Crystal, Symmetry, Theory, Result
Ba2SbO5, Pnma, DFT (r2SCAN), avg. Bader vol. (Ba) 23.0 Å^3; avg. Bader vol. (Sb) 8.9 Å^3; avg. Bader vol. (O) 14.3 Å^3
Zr3NbRu2, P4/mmm, DFT (r2SCAN), avg. Bader vol. (Zr) 14.3 Å^3; avg. Bader vol. (Nb) 22.7 Å^3; avg. Bader vol. (Ru) 22.1 Å^3
Ta3Nb2Mo, P2_1/m, DFT (r2SCAN), avg. Bader vol. (Ta) 17.6 Å^3; avg. Bader vol. (Nb) 17.1 Å^3; avg. Bader vol. (Mo) 18.5 Å^3
C8H10N4O4, P-1, r2SCAN+rVV10, avg. Bader vol. (C) 7.9 Å^3; avg. Bader vol. (H) 4.2 Å^3; avg. Bader vol. (O) 16.6 Å^3; avg. Bader vol. (N) 13.9 Å^3
SrCaAgZn, F-43m, DFT (r2SCAN), avg. Bader vol. (Sr) 20.6 Å^3; avg. Bader vol. (Ca) 16.4 Å^3; avg. Bader vol. (Ag) 37.3 Å^3; avg. Bader vol. (Zn) 34.3 Å^3
PrEuCuS3, Pnma, DFT (r2SCAN), avg. Bader vol. (Pr) 19.5 Å^3; avg. Bader vol. (Eu) 19.3 Å^3; avg. Bader vol. (Cu) 13.1 Å^3; avg. Bader vol. (S) 25.7 Å^3
CaAu2F8, P4/mcc, DFT (r2SCAN), avg. Bader vol. (Ca) 11.3 Å^3; avg. Bader vol. (Au) 17.8 Å^3; avg. Bader vol. (F) 14.8 Å^3
Sc3RhZn3Ge2, P-62m, DFT (r2SCAN), avg. Bader vol. (Sc) 11.6 Å^3; avg. Bader vol. (Rh) 22.4 Å^3; avg. Bader vol. (Zn) 15.4 Å^3; avg. Bader vol. (Ge) 25.2 Å^3
K6MgS4, P6_3mc, r2SCAN+rVV10, avg. Bader vol. (K) 22.2 Å^3; avg. Bader vol. (Mg) 6.3 Å^3; avg. Bader vol. (S) 42.1 Å^3
Pd2As, Amm2, DFT (r2SCAN), avg. Bader vol. (Pd) 16.2 Å^3; avg. Bader vol. (As) 15.3 Å^3
Ca3BiP, Pnma, r2SCAN+rVV10, avg. Bader vol. (Ca) 16.2 Å^3; avg. Bader vol. (Bi) 64.6 Å^3; avg. Bader vol. (P) 41.7 Å^3
La6Zn5Ge, Cmmm, DFT (r2SCAN), avg. Bader vol. (La) 25.3 Å^3; avg. Bader vol. (Zn) 26.9 Å^3; avg. Bader vol. (Ge) 31.6 Å^3